{"compound": "monoclinic HfO2", "space_group": "#14", "system": "(Si_Hf + V_O) complex, charge -1, spin 1/2, on the O site with 3 Hf at a mean 2.08 Å, about C1 symmetry, nucleus: O with 1 Si at 1.74 Å and 2 Hf at 2.09 to 2.13 Å, 1.74 Å from the atom with the most spin", "method": "HSE06 hybrid DFT", "isotropic ¹⁷O hyperfine constant A_iso [MHz]": -7.04, "¹⁷O anisotropic HFCC A_aniso (A∥ = A_iso + 2A_aniso) [MHz]": -2.66, "atomic spin population (Voronoi partitioning) [electrons]": 0.030, "site-projected net spin of s character (PAW sphere) [electrons]": 0.001, "local p-channel spin population (PAW-sphere projection) [electrons]": 0.006}
{"compound": "α-quartz SiO2", "space_group": "#154", "system": "Re_Si defect, charge -1, spin 2, about C2 symmetry, nucleus: O with 2 Si at 1.62 to 1.63 Å, 4.28 Å from the atom with the most spin, mean of 2 alike", "method": "PBEsol on HSE06 geometries", "remark": "the ground state is unsure", "isotropic ¹⁷O hyperfine constant A_iso [MHz]": -0.98, "¹⁷O anisotropic HFCC A_aniso (A∥ = A_iso + 2A_aniso) [MHz]": -0.38, "CQ(¹⁷O) [MHz]": -4.44, "atomic spin population (Voronoi partitioning) [electrons]": 0.008}